With r2SCAN meta-GGA, we obtain for La11Pd4Al9 (space group Cmmm, no. 65) a N(EF) of 0.55 per eV per atom.
Calculations on Nb7Se12 (space group C2/m, no. 12) with r²SCAN+rVV10 yield a N(EF) of 0.48 per eV per atom.
With r2SCAN meta-GGA, we obtain for CrNi7 (space group Fm-3m, no. 225) a N(EF) of 1.26 per eV per atom.
Calculations on Y3Ni2B2N3 (space group I4/mmm, no. 139) with r2SCAN meta-GGA yield a N(EF) of 0.26 per eV per atom.
Calculations on SrCaZn4 (space group F-43m) with r2SCAN meta-GGA yield a N(EF) of 0.58 per eV per atom.
Calculations on BaN4 (space group P-1) with r2SCAN meta-GGA yield a N(EF) of 0.45 per eV per atom.
Calculations on CuAmSe2 (space group P3m1, no. 156) with r2SCAN meta-GGA yield a N(EF) of 0.72 per eV per atom.
Calculations on CaMgCo2Ge2 (space group P-3m1) with r2SCAN meta-GGA yield a N(EF) of 0.47 per eV per atom.